Calculated properties

When Al3NiY3Ge2(10-10) (P-62m, hexagonal) (d_slab = 11.9 Å) is calculated with PBEsol, the theoretical Eg is 0.00 eV.
When KCsGeF6 (C2, monoclinic) is calculated with HSE06, the theoretical Eg is 8.15 eV.
We ran AM05 on NiTiGe2(101) (P4/nmm, tetragonal) (d_slab = 10.1 Å) and found that its theoretical Eg is 0.00 eV.
When a 2D sheet of Sn3Hf2Se10 (C2/m, monoclinic) (layer number N = 1) is calculated with HSE03 (remark: doubtful), the theoretical Eg is 0.26 eV.
When WYN2(001) (Pnma, orthorhombic) (d_slab = 5.2 Å) is calculated with HSE06, the theoretical Eg is 0.00 eV.
When ZrHf4C5(110) (I4/mmm, tetragonal) (d_slab = 9.2 Å) is calculated with HSE12s, the theoretical Eg is 0.00 eV.
When Mn2NiCoCa6O12 (R32, rhombohedral) is calculated with r2SCAN0 (remark: not the ground state), the theoretical Eg is 4.09 eV.
We ran r2SCAN on RuNb2(10-10) (P-3m1, trigonal) (d_slab = 11.7 Å) and found that its theoretical Eg is 0.00 eV.
When Ba2GeO4(001) (I4/mmm, tetragonal) (d_slab = 12.9 Å) is calculated with WC (remark: doubtful), the theoretical Eg is 2.52 eV.
When Ir2Si(110) (Fm-3m, cubic) (d_slab = 11.9 Å) is calculated with PBEsol, the theoretical Eg is 0.00 eV.
When In2Zr4N (I41/amd, tetragonal) is calculated with HSE06, the theoretical Eg is 0.00 eV.
When a sheet of CrSeBr (P3m1) (1 layer) is calculated with HSEsol, the theoretical Eg is 2.46 eV.
We ran r2SCAN+D3(BJ) on a 2D sheet of SnZrSe4 (Pmn21, orthorhombic) (layer number N = 1) and found that its theoretical Eg is 0.00 eV.
When the (11-20) surface of Co2BiO6 (P-31m) (9.7 Å film) is calculated with HSE06 (remark: doubtful), the theoretical Eg is 0.40 eV.
We ran HSE06 on SnCd2Pb2Se5(010) (R-3m, rhombohedral) (d_slab = 8.4 Å) and found that its theoretical Eg is 1.58 eV.
We ran HSE06 on the (100) surface of FrAuSe (Cmcm) (14.6 Å film) and found that its theoretical Eg is 2.32 eV.